Compound & Symmetry & System & Functional & Result \\
\hline
rhombohedral Bi$_2$Se$_3$ & - & Ag$_\text{i}$ defect & HSE06 & r$_{min}$(Ag–Se), charge state q = +1 2.81 Å \\
As$_2$Se$_3$ & C2/m, #12 & Ag$_\text{As}$ defect, 4i Wyckoff site, 6 Se neighbours, mean distance 2.68 Å & r2SCAN+rVV10 & r$_{min}$(Ag–Se), charge state q = -1 2.57 Å; displacement of Ag from the lattice site in charge state -1 0.18 Å; r$_{min}$(Ag–Se), charge state q = -2 2.60 Å; displacement of Ag from the lattice site in charge state -2 0.50 Å; r$_{min}$(Ag–Se), charge state q = -4 2.61 Å; displacement of Ag from the lattice site in charge state -4 0.53 Å \\
alpha-GeSe & Pnma & Ag on Ge's site & HSE06 & r$_{min}$(Ag–Se), charge state q = 0 2.73 Å; displacement of Ag from the lattice site in charge state 0 0.71 Å; r$_{min}$(Ag–Se), charge state q = -1 2.75 Å; displacement of Ag from the lattice site in charge state -1 0.71 Å \\